transition-state theory on rev-vdW-DF2//r2SCAN+rVV10 predicts that the etch step (*N)2SiF2 + HF(g) → (*N)SiF3 + *NH (HF breaking the Si-N back bond; once the site has reacted with 1 HF) on F/NH-terminated a-Si3N4 (4.3 F/nm², 4.3 NH/nm²) (Si site with initial bond lengths Si-F 1.58, 1.58 Å and Si-N 1.72, 1.74 Å, breaking the 1.72 Å bond, 1.16 nm² cell) (remark: r2SCAN+rVV10 missed its lab check on barriers; its edge-sharing tetrahedra may be unusually reactive; one patch of a glass that a learned potential made; one site of one small amorphous model; the surface is metastable, as it has a lower form) has a log₁₀[r(1 Torr, 25 °C)/s⁻¹] for reaction from the gas phase (r per free site) of -7.7, a log₁₀[r(1 Torr, 250 °C)/s⁻¹] for reaction from the gas phase (r per free site) of -3.4, a log₁₀[r(1 Torr, 600 °C)/s⁻¹] for reaction from the gas phase (r per free site) of -0.9, a log base 10 of the per-second reaction rate constant of the adsorbed species at 25 °C of -4.3, a log base 10 of the per-second reaction rate constant of the adsorbed species at 250 °C of 2.7 and a log base 10 of the per-second reaction rate constant of the adsorbed species at 600 °C of 6.4. transition-state theory on HSE06-D3(BJ)//r2SCAN+rVV10 with a CCSD(T) cluster correction predicts that the etch step (*O)2SiF2 + HCOOH(g) → (*O)SiF2(OCHO) + *OH (HCOOH breaking the Si-O back bond; once the site has reacted with 1 HF) on a-SiO2 with 4.1 surface OH sites per nm² (Si site with initial bond lengths Si-F 1.57, 1.58 Å and Si-O 1.60, 1.61 Å, breaking the 1.61 Å bond, 1.45 nm² cell) (remark: r2SCAN+rVV10 missed its lab check on barriers; one patch of a glass that a learned potential made; one site of one small amorphous model; the surface is metastable, as it has a lower form) has a log₁₀[r(1 Torr, 25 °C)/s⁻¹] for reaction from the gas phase (r per free site) of -4.8, a log₁₀[r(1 Torr, 250 °C)/s⁻¹] for reaction from the gas phase (r per free site) of -2.4, a log₁₀[r(1 Torr, 600 °C)/s⁻¹] for reaction from the gas phase (r per free site) of -0.9, a log base 10 of the per-second reaction rate constant of the adsorbed species at 25 °C of -3.7, a log base 10 of the per-second reaction rate constant of the adsorbed species at 250 °C of 3.1 and a log base 10 of the per-second reaction rate constant of the adsorbed species at 600 °C of 6.7. transition-state theory on HSE06-D3(BJ)//r2SCAN+rVV10 predicts that the reaction Si3H8(g) → Si2H5* + SiH3* (dissociative adsorption) at the two atoms of one dimer (bare Si and bare Si) on silicon (001)-2x1 passivated with chlorine except at the sites involved (periodic cell with a 2.36 nm² cross section) (remark: r2SCAN+rVV10 missed its lab check on barriers) has a log10 of the pseudo-first-order rate constant (s⁻¹) for reaction of a free site with the gas at 1 Torr and 400 °C of 3.6, a log10 of the pseudo-first-order rate constant (s⁻¹) for reaction of a free site with the gas at 1 Torr and 600 °C of 2.8, a log10 of the pseudo-first-order rate constant (s⁻¹) for reaction of a free site with the gas at 1 Torr and 800 °C of 2.3, a log10 of the pseudo-first-order rate constant (s⁻¹) for reaction of a free site with the gas at 1 Torr and 1000 °C of 2.0, a base-10 log of the elementary-step rate constant, in s⁻¹, from the adsorbed initial state at 400 °C of 9.1 and a base-10 log of the elementary-step rate constant, in s⁻¹, from the adsorbed initial state at 600 °C of 9.7. transition-state theory on rev-vdW-DF2//r2SCAN+rVV10 predicts that the reaction SnH4(g) → SnH3* + H* (dissociative adsorption) at the two atoms of one dimer (bare Ge and bare Ge) on H/Si(001)-(2×1), H-covered everywhere but the reaction site (2.36 nm² slab cell) (remark: r2SCAN+rVV10 missed its lab check on barriers) has a log10 of the gas-surface reaction rate in s⁻¹ per free site at a reactant gas pressure of 1 Torr and 400 °C of 3.6, a log10 of the gas-surface reaction rate in s⁻¹ per free site at a reactant gas pressure of 1 Torr and 600 °C of 3.3, a log10 of the gas-surface reaction rate in s⁻¹ per free site at a reactant gas pressure of 1 Torr and 800 °C of 3.3, a log10 of the gas-surface reaction rate in s⁻¹ per free site at a reactant gas pressure of 1 Torr and 1000 °C of 3.2, a log10[k(400 °C)/s⁻¹], starting from the adsorbed state of 10.8 and a log10[k(600 °C)/s⁻¹], starting from the adsorbed state of 11.1.